Computed values

| compound | method | directional harmonic mean hole mass ⟨1/mh*⟩⁻¹ [m_e] | experiment |
|---|---|---|---|
| B4 zinc oxide | DFT-PBE | 0.457 | hole mass 0.59 m_e (wurtzite) |